1. underdense amorphous InGaZnO$_{4}$ of density 4.75 g/cm³, In atom (bonded to 5 O; 3.81 Å from the defect) at an O vacancy holding one H (charge -1; as H on metal; the missing O was bonded to 3 In; nearest metals In at 1.6 Å, In at 1.9 Å, In at 2.1 Å, Zn at 3.0 Å and Zn at 3.3 Å): r2SCAN meta-GGA (remark: such values missed their lab check, which had only other elements; a learned potential made the glass; it may ionize in a larger cell; metals trap two of the electrons, and in HSE06 such forms are almost never as stable as charge +1) ¹¹⁵In NQCC (C_Q) 463 MHz, quadrupolar asymmetry 0.89